Within DFT-HSE06, the complex formed by substitutional S on the N site and a Ga vacancy in GaN (charge 0, spin 1, about C1 symmetry, nucleus: Ga with 4 N at 1.93 to 1.97 Å, 1.93 Å from the atom with the most spin) (remark: the isotropic part lacks core polarization) is found to have a gallium-69 hyperfine parameter along the principal axis of weakest coupling of -46.9 MHz, a middle principal value of A(⁶⁹Ga) by magnitude of -48.0 MHz and a largest-magnitude principal value of the ⁶⁹Ga hyperfine tensor of -48.3 MHz.